bare w-ZnO(10-10), surface O atom (bonded to 3 Zn, and to Si of the adsorbate; 0.1 Å below the adsorbate-free surface's top heavy atom) beside reacted Si2H6 (split into H4Si2 (on O and Zn) and 2 × H (on Zn)), surface coverage 0.75 nm⁻² by r²SCAN+rVV10 (remark: other products may be lower) -> minimum O–Zn bond length 2.01 Å, d_max(O–Zn) 2.15 Å, length of the O-Si bond to the adsorbed species 1.68 Å